With r²SCAN, we obtain for interstitial H near SiO2 on Si-strained Si0.5Ge0.5(001) (host a-SiO2, depth from interface 2: 1.1 Å, bonded neighbors: 2 Si at q = +1, 1 Si at q = -1) (remark: one site in one model; one charge is only metastable; its rebonding leaves an atom further out short of a bond; its depth differs with its charge; the same calculation in HSE06 missed its lab check) a (+1/0) charge transition level above the VBM of Si0.5Ge0.5 of -0.14 eV.
With HISS, we obtain for a Si vacancy with added 3 H near the interface of pseudomorphic Si0.5Ge0.5 on Si(001) (z = 3.4 Å into Si, with z = 0 at interface 1) (remark: one site in one model; the same calculation in HSE06 missed its lab check) a (0/-1) charge transition level above the VBM of Si0.5Ge0.5 of 0.70 eV.